1. YAgSeS (space group #156), 1 + 1 superlattice: PBEsol hole effective mass m$_{h}$* harmonically averaged over directions 0.360 m_e, shear modulus (VRH average) 18.06 GPa, polycrystalline Young's modulus (Hill) 49.72 GPa, elastic constant C$_{11}$ 108.3 GPa, elastic constant C$_{12}$ 46.72 GPa, elastic constant C$_{13}$ 47.31 GPa
2. AgPbBr3 (space group Pm): PBEsol+D3(BJ) (remark: doubtful) conduction-band effective mass 0.39 m_e
3. InGa$_{2}$AlO$_{6}$ (space group #148), at 10 GPa: LDA cell volume per atom 9.8 A^3/atom
4. Nb$_{3}$CN$_{2}$ (space group #189): r2SCAN unit cell dimension a 5.174 angstrom, unit cell dimension c 2.860 angstrom, volumetric mass density 7.983 g/cm³, average nearest-neighbor distance ⟨d$_{NN}$⟩ 2.240 angstrom
5. ZrAuGa (space group #216): r2SCAN cell volume per atom 20.5 A^3/atom
6. Zn$_{3}$CoN (space group #123), -2% uniaxial strain along [001]: SevenNet-0 (machine-learned potential) lowest optical-branch frequency at the BZ center (negative for an imaginary mode) -67.48 cm⁻¹
7. YZr$_{4}$O$_{9}$ (space group #1), at 10 GPa: vdW-DF-C09 DOS within ~0.4 eV of E$_{F}$ 0.281 states/eV per atom
8. Ta$_{7}$Pt (space group #139), -1% uniaxial strain along [100]: PBEsol (remark: without LO-TO splitting) top zone-centre optical mode 192 cm⁻¹
9. In$_{2}$GaAlAs$_{4}$ (space group #160): SevenNet-l3i5 (machine-learned potential) cell volume per atom 26.7 A^3/atom
10. In$_{3}$GaPSb$_{3}$ (space group #160), at 1 GPa: OFR2 DOS within ~0.2 eV of E$_{F}$ 0.036 states/eV per atom
11. RbNaMgSe$_{2}$ (space group #119): PET-OMat-S (machine-learned potential) (remark: without LO-TO splitting) top zone-centre optical mode 266 cm⁻¹
12. NaLuO2 (space group P63/mmc): MACE-MPA-0 (machine-learned potential) cell volume per atom 13.6 A^3/atom
13. Ti$_{2}$Ru$_{4}$IrAl$_{3}$ (space group #99): r2SCAN formation energy from the elements -0.89 eV per atom
14. MgPtCuSn (space group #216): PBEsol+SOC (remark: without LO-TO splitting) top zone-centre optical mode 254 cm⁻¹
15. ZrPtS$_{3}$Te (space group #156): HSE06 DOS within ~0.2 eV of E$_{F}$ 0.137 states/eV per atom
16. As$_{4}$S$_{7}$ (space group #2): rVV10 (remark: without LO-TO splitting) top zone-centre optical mode 434 cm⁻¹
17. HfNiCuIn (space group #216): HSE06 DOS within ~0.2 eV of E$_{F}$ 0.289 states/eV per atom, Fermi-surface average of v$_{F}$ 5.835 10⁵ m/s, shear modulus (VRH average) 61.81 GPa, polycrystalline Young's modulus (Hill) 161.9 GPa, elastic constant C$_{11}$ 191.1 GPa, elastic constant C$_{12}$ 117.1 GPa
18. Ti3NbIn2 (space group P4/mmm), at 10 GPa: HSE06 calculated bandgap 0.00 eV
19. In3Al2As5 (space group R3m): PBEsol (remark: without LO-TO splitting) top zone-centre optical mode 358 cm⁻¹
20. MgAg$_{6}$Al (space group #187): MACE-MPA-0 (machine-learned potential) elastic constant C$_{44}$ 22.24 GPa, ν$_{H}$ 0.353, longitudinal acoustic velocity (polycrystalline average) 3.655 km/s, polycrystalline transverse sound velocity 1.742 km/s, Debye temperature from elastic constants 224.5 K
21. TiPt6Pd (space group P4/mmm), at 5 GPa: HSE06 DOS within ~0.2 eV of E$_{F}$ 0.656 states/eV per atom
22. WNi$_{3}$MgZn (space group #139): optB88-vdW cell volume per atom 13.0 A^3/atom
23. SrHg$_{2}$Al$_{2}$ (space group #139): PBEsol+D3(BJ) (remark: doubtful: it includes the strain energy of another functional's geometry) formation energy from the elements -0.37 eV per atom
24. SrMgPdSnGe (space group #20): HSE06 calculated bandgap 0.00 eV